We ran r²SCAN+rVV10 on a shorted capacitor of tetragonal (P4mm) PbZr0.5Ti0.5O3 (001) between TiC(001) electrodes (16 cation planes thick, ending in (Zr,Ti)O2 below and PbO above, ordered alloy, rock-salt TiC strained to fit the film, abrupt single-domain model, polarized away from the top interface, planes counted from the interface that the polarization points away from) (remark: not checked against measurements; the electrode is strained by up to 7.7%) and found that its layer-resolved density of states at E<sub>F</sub> for cation layer 13 is 0.00082 per eV per cation, its layer-resolved density of states at E<sub>F</sub> for cation layer 14 is 0.0077 per eV per cation, its layer-resolved density of states at E<sub>F</sub> for cation layer 15 is 0.0086 per eV per cation and its layer-resolved density of states at E<sub>F</sub> for cation layer 16 is 0.14 per eV per cation.
When an MFM capacitor at 0 V (ferroelectric: tetragonal P4mm PbTiO<sub>3</sub> (001), both electrodes: Ir (001)) (16 cation planes thick, ending in TiO2 below and PbO above, fcc Ir strained to fit the film, abrupt single-domain model, polarized away from the top interface, planes counted from the interface that the polarization points away from) is calculated with r²SCAN+rVV10 (remark: not checked against measurements), the layer-resolved density of states at E<sub>F</sub> for cation layer 13 is 0.0055 per eV per cation, the layer-resolved density of states at E<sub>F</sub> for cation layer 14 is 0.56 per eV per cation, the layer-resolved density of states at E<sub>F</sub> for cation layer 15 is 0.031 per eV per cation and the layer-resolved density of states at E<sub>F</sub> for cation layer 16 is 0.16 per eV per cation.